Q: What does r²SCAN+rVV10 give for Ba4Ga2Te2S5 [P4/mbm] (at T = 300 K)?
A: The lattice thermal conductivity (κl) along [100] is 1.8 W m⁻¹ K⁻¹, the lattice thermal conductivity along the b axis is 1.8 W m⁻¹ K⁻¹ and the phonon thermal conductivity parallel to c is 2.2 W m⁻¹ K⁻¹.